DFT results

formula; space group; theory; remark; result
AgPdPt2; No. 166; r2SCAN meta-GGA; -; DOS at E_F with SOC 0.99 per eV per atom
β-AlB4Lu; -; r2SCAN meta-GGA; -; "C44 110 GPa; C55 97.3 GPa; C66 229 GPa"
Hf2MgN4Sc; No. 74; r2SCAN meta-GGA; -; "lightness in the CIE L*a*b* color space 31; CIELAB a* (+ red, − green) 8; CIELAB yellow-blue coordinate b* -27; CIELAB chroma 28"
Cr2C; Pbcn; r2SCAN meta-GGA; -; ΔH_f 0.00 eV/atom
YMg2In; P4/mmm; r2SCAN meta-GGA; metallic, and in good metals electrons carry most of the heat; "B/G ratio 1.69; speed of longitudinal sound waves 4.62 km/s; sound velocity v_T (shear mode) 2.65 km/s; Debye sound velocity v_D 2.95 km/s; T_D 303 K; glass limit of κ_lat 0.66 W/(m K)"
Cr6C3N; C2/m; r2SCAN meta-GGA; -; "shortest Cr–N distance 1.95 Å; shortest Cr–C distance 1.97 Å"
La6RuI10; P-1; r2SCAN+rVV10; -; "Bader partial charge averaged over La sites 1.55 e; Bader partial charge averaged over Ru sites -2.41 e; Bader partial charge averaged over I sites -0.69 e"
MnO6PaSc; No. 149; r2SCAN+U; -; magnetic moment 0.00 μ_B/atom